Computed values

hexagonal LiSe (space group P6₃/mmc) by r²SCAN -> formation energy from the elements -1.0 eV/atom